Computed values

With PET-OMAD-S (machine-learned potential), we obtain for ordered ZnS0.625Te0.375 (Cm) an arithmetic mean of the Voigt and Reuss shear moduli of 28.42 GPa, a VRH Young's modulus of 74.04 GPa and a polycrystalline Poisson's ratio ν (Hill average) of 0.302.
With r2SCAN+D3(BJ), we obtain for a Te_S center (site 6 of 6) in TaWS3Se (Pm) (site fraction 1/12) a lattice constant a of 5.725 Å, a b-axis length of 3.301 Å, a lattice parameter c of 12.61 Å, an average of the 3 shortest interatomic distances from the doping site of 2.755 Å and a change in average atomic volume of 2.907 %.
With mBEEF, we obtain for SrMg8Zn4 (C2/m) (remark: doubtful) an electronic DOS in a window of about ±0.4 eV centered on the Fermi energy of 0.372 states/eV per atom.
With HSE06 hybrid DFT, we obtain for SrZn2P2 (I4/mmm) a V/N of 20.2 A^3/atom.
With DFT (PBEsol), we obtain for CaScAuTe3 (P21/m) a lattice constant a of 7.973 Å, a b-axis length of 4.116 Å, a lattice parameter c of 9.878 Å, a mass per unit volume of 7.002 g/cm3, a mean nearest-neighbor separation of 2.870 Å and a ∠(a, c) of the conventional cell of 103.4 deg.
Calculations on ZrGeSeTe3 (Cmc21) with HSE06+D3 yield a V/N of 29.3 A^3/atom.
Calculations on Cl substituting for Te in kotulskite (PdTe) (P63/mmc) (1 in 16) with optB88-vdW (remark: doubtful: it includes the strain energy of another functional's geometry) yield a substitution energy of -0.12 eV.
Calculations on Zn7Al (I4/mmm) with DFT (PBEsol) (remark: without LO-TO splitting) yield an ω_max(Γ) of 236 cm⁻¹.